| Crystal | System | Method | Smallest interatomic distance between non-bonded adsorbate Ta and surface H atoms [angstrom] | Largest change in Ta–N bond distance upon adsorption [angstrom] | Largest change in C–H bond distance upon adsorption [angstrom] |
|---|---|---|---|---|---|
| Ta(NtBu)(NEt2)3 adsorbed on Ge(100)-(2×1), with one H on each dimer atom | molecular adsorbate, areal density 0.39 nm⁻² | r2SCAN+rVV10 | 3.58 | -0.033 | -0.010 |